ordered Pd2Ge0.5Si0.5 (#99) was studied in DFT-r2SCAN, where its ρ_ab (phonon-limited, 300 K) equals 25.49 μΩ-cm, its c-axis electron-phonon resistivity at 300 K equals 31.56 μΩ-cm, its electron-phonon coupling constant λ equals 0.265 and its electronic mean free path at T = 300 K equals 12.41 nm. Within DFT-r2SCAN, RuRh2 (#164) is found to have a ρ_ab (phonon-limited, 300 K) of 6.285 μΩ-cm, a c-axis electron-phonon resistivity at 300 K of 8.857 μΩ-cm, an electron-phonon coupling constant λ of 0.483 and an electronic mean free path at T = 300 K of 7.002 nm. Within DFT-PBEsol, Y3C (#167) (at the lattice parameters of Y3O) (remark: doubtful) is found to have a ρ_ab (phonon-limited, 300 K) of 155.6 μΩ-cm, a c-axis electron-phonon resistivity at 300 K of 139.1 μΩ-cm, an electron-phonon coupling constant λ of 0.965 and an electronic mean free path at T = 300 K of 1.254 nm. Hf2GeN (#194) (at the lattice parameters of Ti2GeN) was studied in DFT-PBEsol, where its ρ_ab (phonon-limited, 300 K) equals 8.315 μΩ-cm, its c-axis electron-phonon resistivity at 300 K equals 15.74 μΩ-cm, its electron-phonon coupling constant λ equals 0.367 and its electronic mean free path at T = 300 K equals 10.69 nm. Within DFT-PBEsol, TiNbAlC (#164) is found to have a ρ_ab (phonon-limited, 300 K) of 13.94 μΩ-cm, a c-axis electron-phonon resistivity at 300 K of 131.5 μΩ-cm, an electron-phonon coupling constant λ of 0.185 and an electronic mean free path at T = 300 K of 12.58 nm. In experiments on TiNbAlC (P63/mmc), the resistivity is 78 μΩ cm (300 K). Within DFT-PBEsol, AuIn2Sn2Sb (#166) is found to have a ρ_ab (phonon-limited, 300 K) of 20.23 μΩ-cm, a c-axis electron-phonon resistivity at 300 K of 27.61 μΩ-cm, an electron-phonon coupling constant λ of 1.104 and an electronic mean free path at T = 300 K of 4.931 nm. Y3PtZn2 (#164) was studied in DFT-r2SCAN, where its ρ_ab (phonon-limited, 300 K) equals 37.53 μΩ-cm, its c-axis electron-phonon resistivity at 300 K equals 49.07 μΩ-cm, its electron-phonon coupling constant λ equals 0.484 and its electronic mean free path at T = 300 K equals 4.410 nm. Ta3Zr2CN4 (#156) was studied in DFT-r2SCAN, where its ρ_ab (phonon-limited, 300 K) equals 38.13 μΩ-cm, its c-axis electron-phonon resistivity at 300 K equals 511.6 μΩ-cm, its electron-phonon coupling constant λ equals 0.673 and its electronic mean free path at T = 300 K equals 2.883 nm. Hf3MoC2Si2 (#156) was studied in DFT-r2SCAN, where its ρ_ab (phonon-limited, 300 K) equals 31.62 μΩ-cm, its c-axis electron-phonon resistivity at 300 K equals 66.66 μΩ-cm, its electron-phonon coupling constant λ equals 0.547 and its electronic mean free path at T = 300 K equals 4.994 nm. Within DFT-PBEsol, V5MoSi2 (#115) (remark: doubtful) is found to have a ρ_ab (phonon-limited, 300 K) of 145.8 μΩ-cm, a c-axis electron-phonon resistivity at 300 K of 192.8 μΩ-cm, an electron-phonon coupling constant λ of 1.296 and an electronic mean free path at T = 300 K of 0.960 nm. Within DFT-r2SCAN, SrAuGa3 (#107) is found to have a ρ_ab (phonon-limited, 300 K) of 14.69 μΩ-cm, a c-axis electron-phonon resistivity at 300 K of 19.59 μΩ-cm, an electron-phonon coupling constant λ of 0.498 and an electronic mean free path at T = 300 K of 8.653 nm. Within DFT-r2SCAN, TiTa2Ir (#131) is found to have a ρ_ab (phonon-limited, 300 K) of 30.67 μΩ-cm, a c-axis electron-phonon resistivity at 300 K of 23.52 μΩ-cm, an electron-phonon coupling constant λ of 0.395 and an electronic mean free path at T = 300 K of 4.944 nm.